compound, symmetry, system, method, result
Si, Fd-3m, "ordered alloy with Sn on 1 of 16 Si sites, neutral Si15Sn cell of symmetry F-43m, in shear on (111) along [11-2], other stresses relaxed", r²SCAN, shear stress (true) at 40.2% applied shear strain 8.14 GPa; shear stress (true) at 42% applied shear strain 7.86 GPa
AlN, "P6_3mc, #186", "ordered alloy with Fe substituting for 1 of 8 Al atoms, wurtzite, charge-neutral Al7FeN8 supercell, space group P3m1, (10-10)[-12-10] shear, other stress components relaxed", GGA-PBEsol, shear stress (true) at 1.4% applied shear strain 1.53 GPa; shear stress (true) at 3.5% applied shear strain 3.79 GPa; shear stress (true) at 7% applied shear strain 7.33 GPa; shear stress (true) at 10.5% applied shear strain 10.5 GPa; shear stress (true) at 14% applied shear strain 13.0 GPa; shear stress (true) at 17.5% applied shear strain 14.7 GPa